Simulation summary

1. Mn2Fe2PdPt5Ni6 [Fmm2]: PBEsol+DMFT calculated energy gap 0.00 eV
2. monoclinic C6F6 [P2_1/c]: TPSSh calculated energy gap 4.39 eV; vs measured: C6F6 (fluorographene): optical gap = 3.1 eV (fluorinated graphene paper, approximate, optical transmission)
3. rhombohedral CsNa2P [R-3m]: HSEsol calculated energy gap 0.83 eV
4. Cs2InBiI6 [R-3]: MS2 calculated energy gap 0.90 eV
5. Ta2GaC MAX phase [P6_3/mmc], (0001)-plane biaxial strain: +1%: BLYP calculated energy gap 0.00 eV
6. AmOI, 2D sheet: HSE06 hybrid DFT (remark: doubtful) calculated energy gap 2.13 eV
7. Pb2SnSiAs4 [I-4], on the lattice of Pb2SnSiP4: HSE06 hybrid DFT calculated energy gap 0.35 eV
8. tetragonal Ba2Lu2O5 [P4/mmm], at a pressure of 20 GPa: HSE06 hybrid DFT calculated energy gap 3.47 eV